We ran r²SCAN-D4//PBE0-D3(BJ) on the gas-phase reaction Sn(NMe2)4 → Sn(NMe2)3 + NMe2 (remark: not checked against measurements) and found that its BDE_298 is 179.6 kJ/mol.